{"compound": "Ca₄GaSnN₂", "space_group": "Amm2", "method": "r²SCAN", "electric field gradient (EFG) V_zz at gallium nuclei [×10²¹ V/m²]": 5.57, "Ga-site field-gradient asymmetry parameter": 0.30, "abs(C_Q) for Ga [MHz]": 23.0, "highest pure quadrupole resonance frequency of gallium [MHz]": 11.7, "electric field gradient (EFG) V_zz at tin nuclei [×10²¹ V/m²]": 17.1, "Sn-site field-gradient asymmetry parameter": 0.07}